Calculated properties

CoCu$_{2}$Al$_{3}$ (C2/m, No. 12); HSEsol (remark: doubtful: the cell and its end members may not have kept one structure); mixing energy relative to CoAl and CuAl in the Pm$\bar{3}$m structure: 4.524 meV per atom